Calculated properties

compound & expt. & functional & modulus of rigidity (Hill average) [GPa] & VRH Young's modulus [GPa] & elastic tensor component C$_{11}$ [GPa] & elastic tensor component C$_{12}$ [GPa] & elastic tensor component C$_{44}$ [GPa] \\
\hline
B3 zirconium carbide & ZrC (Fm-3m): shear modulus = 170 GPa (single crystal), Young's modulus = 395 GPa (298 K) & DFT (PBE) & 36.91 & 102.2 & 175.2 & 132.6 & 53.34 \\